According to r2SCAN on HSE06 geometries, a Ge-for-N substitution in wurtzite AlN (P6$_3$mc, No. 186) (charge +1, spin 1, about Cs symmetry, nucleus: Al with 3 N at 1.84 to 1.87 Å and 1 Ge at 2.32 Å, 2.32 Å from the atom with the most spin, mean of 2 alike) (remark: the isotropic part lacks core polarization) has an a$_{iso}$(²⁷Al) of 31.2 MHz and a ²⁷Al anisotropic hyperfine constant b (A∥ = a + 2b) of 8.00 MHz. At the r2SCAN-D4//ωB97X-D3(BJ) level, the gas-phase ion-pair formation e⁻ + Te(iPr) → Te⁻ + iPr⁺ + e⁻ (remark: not checked against measurements; a structure keeps a stray imaginary mode) shows a reaction threshold energy from thermochemistry at 0 K of 7.40 eV. At the DFT (r2SCAN) level, an extra Cu atom in amorphous Ti37Al27C36 (relaxed from the largest voids, mean over sites) (remark: not checked against measurements; a learned potential made the glass) shows a heat of solution relative to bulk Cu of -0.12 eV. At the DFT (r2SCAN) level, an O atom (bonded to 1 In, 1 Ga and 1 Zn; 3.29 Å from the defect) at interstitial H (charge +1; as a hydroxyl; nearest metals Zn at 2.6 Å, In at 2.7 Å, In at 2.8 Å, Ga at 3.2 Å and Ga at 3.2 Å) in InGaZnO$_4$ in a low-density amorphous state at 5.53 g/cm³ (remark: not checked against measurements; a learned potential made the glass; includes a lasting rearrangement of the glass; without the cell's charged background, about 0.2 eV higher per unit of positive charge; with the core hole its sign may differ) shows an initial-state O 1s core-level shift (CLS) from the mean O binding energy in the defect-free film of -0.35 eV and a ΔE$_B$(O 1s, initial state) with respect to the same site in the defect-free cell of 0.04 eV. According to hybrid DFT (HSE06), (La, Mo) co-doped monoclinic ZrO$_2$ (P21/c) with 6.25% La and 3.12% Mo on the cation sites (fully relaxed, single Zr$_{29}$La$_2$MoO$_{64}$ SQS) (remark: not checked against measurements) has a smallest of the three pseudocubic lattice parameters of 5.189 angstrom, an intermediate pseudocubic lattice parameter of 5.200 angstrom and a longest pseudocubic lattice parameter of 5.397 angstrom. According to hybrid DFT (HSE06), a Si vacancy defect in sinoite (N$_2$OSi$_2$) (charge -3, spin 1/2, about C1 symmetry, nucleus: Si with 1 O at 1.63 Å and 3 N at 1.65 to 1.74 Å, 1.65 Å from the atom with the most spin) (remark: the isotropic part lacks core polarization) has a smallest-magnitude principal value of the ²⁹Si hyperfine tensor of 27.1 MHz, an intermediate-magnitude principal value of the ²⁹Si hyperfine tensor of 31.8 MHz and a ²⁹Si principal hyperfine coupling constant of largest magnitude of 32.8 MHz. At the transition-state theory on optB88-vdW//r2SCAN+rVV10 level, the reaction [C4H9O3P]H* + RuO4 → [C4H9O3P]ORuO2(OH)* at a full inhibitor layer of butylphosphonic acid (bound by BuPO3H2 + OH* → PC4H10O3* + H2O; 3.4 per nm²) on amorphous SiO$_2$ with 4.1 OH/nm² (surface cell area 1.45 nm², p = 10 Pa) (remark: not checked against measurements; one patch of a glass that a learned potential made; the slab has a lower form; with estimated vibrations) shows a lg(r$_{net}$ / s⁻¹) per site, competing pathways excluded, T = 150 °C of -5.0, a lg(r$_{net}$ / s⁻¹) per site, competing pathways excluded, T = 250 °C of -3.9 and a lg(r$_{net}$ / s⁻¹) per site, competing pathways excluded, T = 350 °C of -3.9. According to HSE06-D3//r2SCAN+rVV10, SiF$_4$/Ge(100)-(2×1)-H (one H bonded to each dimer atom) (not dissociated, surface concentration 0.78E14 cm-2) (remark: not checked against measurements) has a ΔE$_{ads}$ (negative means binding) of -0.29 eV. According to HSE06 on r2SCAN geometries, an O atom (bonded to 3 In; 3.58 Å from the defect) at an O vacancy (charge +2; the missing O was bonded to 4 In; nearest metals In at 2.1 Å, In at 2.2 Å, In at 2.4 Å, In at 2.8 Å and In at 3.6 Å) in non-crystalline In-Zn oxide of metal composition In:Zn = 5:1 (remark: such values missed their lab check; a learned potential made the glass) has an electric quadrupole coupling constant C_Q of the O-17 nucleus of 3.68 MHz. At the transition-state theory on ωB97M-V//r2SCAN+rVV10 level, bis(ethylcyclopentadienyl)ruthenium adsorbed on a full inhibitor layer of CF3COOH (bound by CF3COOH + NH2* → C2O2F3* + NH3; 3.4 per nm²), less one molecule per cell, on amorphous Si$_3$N$_4$ with surface densities of 4.3 NH$_2$ and 4.3 NH per nm² (surface cell area 1.16 nm², p = 10 Pa) (remark: not checked against measurements; one patch of a glass that a learned potential made; the slab has a lower form; with estimated vibrations) shows a log10 θ$_{mol}$,eq (fractional, non-reactive) at 250 °C of -5.8. At the DFT (r2SCAN) level, the Cl-H pair (Cl$_\text{S}$–H$_\text{i}$) in 2H-MoS$_2$ (2H polytype, at the measured lattice, charge 0, Cs symmetry, local vibrational mode: the 3rd highest of 5, a bend or wag of H across its bonds to Mo and Cl) shows a harmonic frequency shift on replacing the defect's hydrogen with deuterium of -150.3 cm^-1 and a harmonic frequency ratio r = ω(H)/ω(D) for deuterium substitution of the defect's hydrogen of 1.303. According to HSE06 (partly with r2SCAN force constants) + T-matrix and Boltzmann transport, an In-for-Ge substitution in zinc-blende Ge$_{0.5}$Si$_{0.5}$ (ordered model, q = -1, without phonon-carrier scattering) (remark: the same calculation in r2SCAN missed its lab check on dopants that give free carriers; the real, disordered material conducts heat much less well) has a n$_{defect}$ for a 10% reduction in κ$_L$ at 300 K of 4.3e+18 cm⁻³ and a n$_{defect}$ for a 50% reduction in κ$_L$ at 300 K of 8.8e+19 cm⁻³. At the r2SCAN+rVV10 level, one lithium atom on an unsupported 1T-HfS$_2$ monolayer with two sulfur vacancies, one on each side, at the closest possible distance (at the first-order saddle point of the penetration path) shows a vertical distance from the sheet midplane of 0.22 angstrom, a net Bader charge of Li of 0.88 e, a shortest Li–S interatomic distance of 2.34 angstrom, a shortest Li–Hf interatomic distance of 2.81 angstrom and an E$_{def}$(sheet) of 1.58 eV. At the transition-state theory on rev-vdW-DF2//r2SCAN+rVV10 level, the reaction Ta(NMe2)5 → Ta(NMe2)4* + NMe2* (Ta(NMe2)5 = pentakis(dimethylamido)tantalum) at a full inhibitor layer of acetylacetone (enol) (bound by Hacac → C5H7O2* + ½ H2; 2.5 per nm²) on bare Ru(0001) (1.57 nm² cell, gas at 10 Pa) (remark: not checked against measurements; from a constrained structure, not a true saddle; the inhibitors move aside, over an unknown barrier; with estimated vibrations) shows a log10 of the rate constant from the adsorbed state in s⁻¹ at 250 °C of -16.9. At the r2SCAN-D4//ωB97X-D3(BJ) level, the gas-phase dissociative electron attachment e⁻ + Ru(C6H6)(C4H6) → Ru(C6H6)⁻ + 1,3-C4H6 (ligand: butadiene) (remark: not checked against measurements) shows a reaction threshold energy from thermochemistry at 0 K of 2.99 eV. At the HSE06 + Boltzmann transport with a constant mean free path level, GePdTi (Pnma, No. 62) (relaxed using the r2SCAN functional, b the shortest axis and c the longest) (remark: not checked against measurements; its Fermi surface is small, so slight doping could change this greatly; this method found a gap on its coarse mesh, which may be false) shows an orbital MR (B ⊥ I, Bλ = 100 T nm, three-axis average) of 8.3 %, an orbital MR (B ⊥ I, Bλ = 1000 T nm, three-axis average) of 310 %, a relative resistivity change from orbital motion in a longitudinal magnetic field, averaged over three axes at Bℓ = 100 T nm of 1.3 % and a relative resistivity change from orbital motion in a longitudinal magnetic field, averaged over three axes at Bℓ = 1000 T nm of 18 %. According to HSE06 on r2SCAN geometries, germanium-doped R3m InGaZnO$_4$ with a dopant concentration of 3.1×10²¹ cm⁻³ (25% of the gallium sites) (layered Ga/Zn ordering, periodically repeated neutral impurities, r2SCAN lattice of the pure host crystal, spin-orbit coupling not included) (remark: not checked against measurements) has a relative band velocity at E$_F$ (doped/undoped, with the dopant-array band-folding correction) of 1.05, a Bloch character of the unfolded band at the Fermi energy of 93 %, a germanium admixture in the band at the Fermi energy of 10 % and a projection of the pristine host band onto the atom the dopant replaces, at the Fermi surface of 4.3 %. At the r2SCAN+rVV10//rev-vdW-DF2 level, Mo(111) with adsorbed Mo(CH$_2$CCH$_2$) (remark: the same calculation in rev-vdW-DF2 missed its lab check) shows an energy of formation from Mo(s), CH$_4$(g) and H$_2$(g) of 2.17 eV. According to rev-vdW-DF2//r2SCAN+rVV10, the etch step (*Si)Si(OH)3 + H2O(g) + NH3(g) → *SiH + NH3(g) + Si(OH)4(g) (H2O breaking the last Si-Si back bond, with NH3 as the proton's relay; once the site has reacted with 2 H2O) on Si(100)-(2×1), with one H on each dimer atom (1.18 nm² cell) (remark: r2SCAN+rVV10 missed its lab check on barriers) has an energy barrier from the adsorbed state of 0.65 eV, a ΔE$_{TS}$ (relative to the separated reactants) of -0.34 eV, an E$_{TS}$ − E$_{products}$(ads) of 1.26 eV and an overall energy barrier, desorption included (largest energy rise from any state to any later state) of 0.65 eV. At the PBEsol on r2SCAN+rVV10 geometries level, a slab model of the orthorhombic Pca21 HfO$_2$ (101) surface (free-standing, 8 cation layers) (polar axis: c, cell: 1x2 (73 Å²), positive face: F⁻ added, negative face: F replaces O, 3 of each per cell) (remark: not checked against measurements; includes the effect of the field from its faces' net charge) shows an area-normalized excess energy ΔE/2A (average of both faces, relative to the crystal and free HF and H$_2$O at 0 K) of 0.862 J/m², an energy with respect to the bulk monoclinic (P21/c) phase and isolated HF and H$_2$O molecules at 0 K of 304.9 meV per cation and an E(modified film + released H$_2$O) − E(bare film + consumed HF), per pair of charges added to the faces of -3.354 eV. According to r2SCAN-D4//ωB97X-D3(BJ), the gas-phase dissociative electron attachment e⁻ + WO2H(OiPr) → W(O)H(OiPr)⁻ + O (remark: not checked against measurements) has a reaction threshold energy from thermochemistry at 0 K of 6.68 eV. According to B2GP-PLYP-D3(BJ)//ωB97X-D3(BJ), gaseous MoF2 (name: molybdenum difluoride) (remark: not checked against measurements; spin-contaminated) has an electron affinity at the fixed neutral geometry of 0.93 eV. According to PBEsol ΔSCF on r2SCAN+rVV10 geometries, a C atom (bonded to 2 H, O and C; one of 2 alike) of intact adsorbed ethylene glycol on clean Cu(111) surface (coverage = 1.14/nm2) (remark: not checked against measurements) has a core-level C 1s binding-energy shift (relative to C bonded to 2 H, O and C in gaseous glycol, after adding the adsorbate-free surface's work function) of -1.56 eV. According to ωB97M-V//r2SCAN+rVV10, the reaction In(HCOO)3* → In vacancy + In(HCOO)3(g) at a top In atom (originally bonded to 6 F) on InF$_3$(01$\bar{1}$2) surface (simulation cell with a 1.17 nm² cross-section parallel to the surface) (remark: not checked against measurements; a state may be metastable) has an energy change on desorption of the etch product of 4.17 eV. According to HSE06-D3(BJ)//r2SCAN+rVV10, the reaction In (adatom) + Ga (top layer) → In (top layer) + Ga (adatom) (an adatom's exchange into the top layer) on bare GaSb(110) (cell cross-section 1.58 nm² parallel to the surface) (remark: not checked against measurements) has a barrier height of 1.09 eV and a backward reaction barrier of 0.79 eV. According to rev-vdW-DF2, O2 adsorbed on Ir(111) precovered with 5.8 O per nm² (1.03 nm² cell) (remark: this method missed its lab check on clean surfaces) has a binding energy to the surface (negative if bound) of -1.35 eV and a change in adsorption energy relative to the clean surface (positive = weaker binding) of 0.24 eV. According to hybrid DFT (HSE06), the H-H pair (H$_\text{i}$–H$_\text{i}$) in O$_4$SiZr (I4$_1$/amd, No. 141) (minimum-energy configuration at every charge state) (remark: the pair may not be bound; not checked against measurements) has an E$_f$(strained) − E$_f$(unstrained) for q = +2 at E$_F$ = E$_{VBM}$, hydrostatic ΔV/V$_0$ = -1.5% of 84 meV, an E$_f$(strained) − E$_f$(unstrained) for q = +2 at E$_F$ = E$_{VBM}$, hydrostatic ΔV/V$_0$ = +1.5% of -85 meV, a formation enthalpy change of the defect in charge state +2 with -2% equibiaxial strain in the (001) plane, Fermi energy at the valence-band edge of 133 meV, a formation enthalpy change of the defect in charge state +2 with +2% equibiaxial strain in the (001) plane, Fermi energy at the valence-band edge of -107 meV, a formation energy at -1% strain under [100] uniaxial stress relative to the unstrained crystal, charge state +2, energetically most favourable orientation, Fermi level at the valence band maximum of 24 meV and a formation energy at +1% strain under [100] uniaxial stress relative to the unstrained crystal, charge state +2, energetically most favourable orientation, Fermi level at the valence band maximum of -36 meV. According to r2SCAN+rVV10, the reaction Si-O + H2O → Si-OH + H-O of one molecule with one Si-O bond in HfSiO$_4$ in the amorphous state (at one 1.68 Å bond picked for a low product, with the attacked Si bonded to 4 O, and the leaving O to 2 Si at an angle of 130° to the bond, in the product) (remark: a learned potential made the glass; other bonds change too) has a Si(attacked)–O(leaving) distance of 3.72 angstrom, a Si–O distance (attacked atom to the molecule's O) of 1.73 angstrom, a distance d(O–H) between the molecule's O and the H being transferred of 2.30 angstrom and a leaving O–transferred H separation of 0.96 angstrom. At the DFT (PBEsol) level, a random distribution of Al on the Cu sublattice of Al$_2$Cu (I4/mcm, No. 140) (c = 11.9/100 per lattice site, or 36% relative to Cu sites only) shows an RMS atomic displacement from lattice sites of 0.16 angstrom and a largest principal strain against the perfect crystal at equal volume (in any cell, uncertain by up to 2 points) of 1.0 %. At the transition-state theory on rev-vdW-DF2//r2SCAN+rVV10 level, the reaction O-H* + RuO4 → O* and (RuO4·H)* on native oxide of tungsten, modeled as amorphous WO$_3$ with 4.1 OH per nm² (surface cell area 1.46 nm², p = 10 Pa) (remark: this method missed its lab check on sticking probabilities; one patch of a glass that a learned potential made; the product can fall back, so it assumes a further step that takes 1 s; with estimated vibrations) shows a lg(r$_{net}$ / s⁻¹) per site, competing pathways excluded, T = 150 °C of -19.6, a lg(r$_{net}$ / s⁻¹) per site, competing pathways excluded, T = 250 °C of -18.1, a lg(r$_{net}$ / s⁻¹) per site, competing pathways excluded, T = 350 °C of -17.1 and a lg(r$_{net}$ / s⁻¹) per site, competing pathways excluded, T = 450 °C of -16.3. At the rev-vdW-DF2 level, hydrogen adatom on free-standing single-layer 1T-ZrSe$_2$ (remark: depends on the cell's size; not checked against measurements) shows a defect formation energy in the neutral charge state, with the chemical potential set by H$_2$ gas of 0.79 eV. At the RPBE//rev-vdW-DF2 level, Al(N(CH3)2)2(EtCp) adsorbed on Al/Co-terminated CoAl(110) (remark: the same calculation in rev-vdW-DF2 missed its lab check) shows a binding energy to the surface (negative if bound) of -0.64 eV and a formation energy taking Al(s), CH$_4$(g), NH$_3$(g) and H$_2$(g) as the reference states of 11.84 eV.